Computed values

When FePd [P63/mmc] is calculated with GGA-PBE (remark: without LO-TO splitting), the highest phonon wavenumber at q = 0 (without LO–TO splitting) is 228 cm^-1.